DFT results

DFT-r2SCAN predicts that Ca2Pd3Sb4 (I4/mmm) has an average volume per atom of 23.5 Å³ per atom. DFT-r2SCAN predicts that hexagonal Gd3CuSnS7 (P6_3) has an unsigned quadrupole coupling constant (QCC) of Cu of 49.1 MHz, a Cu NQR frequency ν_NQR (highest line) of 24.5 MHz, a principal component of the electric field gradient at the tin site of -2.87 ×10²¹ V/m² and an asymmetry parameter of the electric field gradient at Sn of 0.00. r²SCAN+U gives LaFe2SnO6 (P1) an elastic stiffness constant C24 of -1.8 GPa, an elastic stiffness constant C25 of -7.2 GPa, an elastic stiffness constant C26 of 0.1 GPa, an elastic stiffness constant C34 of 0.9 GPa, an elastic stiffness constant C35 of 0.9 GPa and an elastic stiffness constant C36 of -1.4 GPa. DFT-HSE06 predicts that RbKAs3 (Fmmm) has a calculated band gap of 0.84 eV. DFT-r2SCAN gives rhombohedral Zr2PtAl3 (R-3m) a formation enthalpy of -0.89 eV per atom. DFT-r2SCAN predicts that SrCoAuP (P4/nmm) has an ω_p of 4.06 eV, an RMS Fermi velocity of 4.93 ×10⁵ m/s, a ρ·λ of 16.6 ×10⁻¹⁶ Ω m², a lowest Drude plasma frequency of 1.67 eV, a largest intraband plasma frequency of 4.83 eV and a figure of merit ρλ along the optimal transport axis of 12.3 ×10⁻¹⁶ Ω m². DFT-r2SCAN predicts that orthorhombic Li4PdCd (Cmcm) has an average QTAIM atomic volume of Li of 3.8 Å3, an average QTAIM atomic volume of Pd of 40.2 Å3 and an average QTAIM atomic volume of Cd of 38.9 Å3. DFT-r2SCAN gives monoclinic Mg3CuGa3 (C2/m) a C_abs/V of a small sphere in water (400–700 nm) of 10 μm²/μm³ and a C_abs/V of a small sphere in water (700–1350 nm) of 4.3 μm²/μm³. DFT-r2SCAN predicts that hexagonal MnFeGe (P-62m) has a d_NN(Fe–Ge) of 2.38 Å and a d_NN(Mn–Ge) of 2.55 Å. DFT-r2SCAN predicts that tetragonal MgNi2Al3 (P4/mmm) has a hyperbolic bandwidth of 0.00 eV and a mean ε2 over 800–2500 nm (interband only, no Drude term) of 31. DFT-r2SCAN gives the 121Sb nuclear gamma resonance (NGR) spectrum of rhombohedral SrAg4Sb2 (R-3m) a δ_IS (Sb, rel. to InSb) of 0.81 mm/s, an electric quadrupole interaction parameter eQV_zz for antimony of -0.87 mm/s, a principal component of the electric field gradient at the antimony site of 1.98 ×10²¹ V/m² and an asymmetry parameter of the electric field gradient at Sb of 0.00. DFT-r2SCAN gives monoclinic Cs3Ge2BO7 (C2/c) a Cs 5p orbital occupancy per atom of 5.9, an occupied Cs 5p band centre relative to the VBM of -6.64 eV, a Ge 4s orbital occupancy per atom of 0.6, an occupied Ge 4s band centre relative to the VBM of -7.29 eV, a Ge 4p orbital occupancy per atom of 1.0 and an occupied Ge 4p band centre relative to the VBM of -4.05 eV. DFT-r2SCAN gives cubic CaBe13 (Fm-3c) a nearest-neighbour spacing d(Be–Be) of 2.14 Å and a d_NN(Ca–Be) of 3.02 Å. DFT-r2SCAN gives cubic Nb2Rh6B (Fm-3m) (remark: metallic, and in good metals electrons carry most of the heat) a B/G of 2.45, a longitudinal speed of sound of 6.15 km s⁻¹, a transverse sound velocity of 3.16 km s⁻¹, a v_m of 3.54 km s⁻¹, a θ_D of 440 K and a κ_ph,min of 1.2 W/(m·K). r²SCAN+U gives monoclinic Bi2Cu(SeO3)4 (P2_1/c) an average volume per atom of 15.2 Å³ per atom. r²SCAN+rVV10 predicts that monoclinic Mn2TaTe6 (C2/m) has a volume magnetization μ_0M of 0.34 T and a Fermi-level spin polarization of 64 %. DFT-r2SCAN predicts that triclinic CsKMo3O10 (P-1) has an effective mass of holes at 4° to the a-axis of 7.2 m₀ and a hole effective mass at 14° from the b axis of 40 m₀. DFT-r2SCAN gives monoclinic Zn6Ga5Al (C2/m) a d_NN(Zn–Al) of 2.64 Å and a d_NN(Zn–Ga) of 2.65 Å. DFT-r2SCAN gives orthorhombic La4Au2O (Cmce) a resistivity–mean free path product along the worst axis of 56.4 ×10⁻¹⁶ Ω m². DFT-r2SCAN predicts that cubic HfPdAgIn (F-43m) has an elastic stiffness constant C11 of 149 GPa, an elastic stiffness constant C12 of 137 GPa and an elastic stiffness constant C44 of 74.1 GPa. DFT-r2SCAN predicts that Y2GeO5 (P21/c) has a hole mass 3° off the c-axis of 1.5 m₀ and a hole eff. mass (b direction) of 4.8 m₀. DFT-r2SCAN gives monoclinic TaV6Mo2 (C2/m) a K_0 of 197 GPa. r²SCAN+U gives MnV3O9 (C2/c) a K_0 of 41 GPa. DFT-r2SCAN gives rhombohedral CoNi (R-3m) an interband ε_2 at 3 eV of 14 and an interband ε_2 at 5 eV of 4.1. r²SCAN+rVV10 gives triclinic AlSb2Se2Cl4 (P-1) a hole effective mass along [01−1] of 0.30 m₀. DFT-r2SCAN predicts that YScO3 (P63/mmc) has a valence-band hole effective mass within the ab plane of 1.7 m₀ and an effective hole mass along the crystallographic c axis of 1.1 m₀. DFT-r2SCAN predicts that Y3ScNi8 (R3m) has an average net Bader charge per Y atom of 1.49 e, an average net Bader charge per Sc atom of 1.47 e and an average net Bader charge per Ni atom of -0.74 e. DFT-r2SCAN gives orthorhombic Zr4ZnGa3 (Pmm2) a λ_dip (reflectance) of 530 nm and a reflectivity at the dip wavelength of 36 %. DFT-r2SCAN predicts that trigonal La2Ni4InAl (P-3m1) has a d_NN(Ni–Al) of 2.53 Å, a d_NN(Ni–In) of 2.54 Å and a d_NN(La–Ni) of 2.72 Å. r²SCAN+U predicts that rhombohedral CsUBr6 (R-3m) has a formation energy relative to the convex hull of 25 meV per atom and a volumetric mass density of 4.13 g cm⁻³. DFT-r2SCAN predicts that rhombohedral Hf4C2Bi (R-3m) has a formation enthalpy of -0.68 eV per atom. DFT-r2SCAN predicts that tetragonal Ni5IrZn4 (P4/mmm) has a density of states at the Fermi level with spin-orbit coupling of 0.59 per eV per atom and a cohesive energy including spin-orbit coupling of 3.70 eV per atom.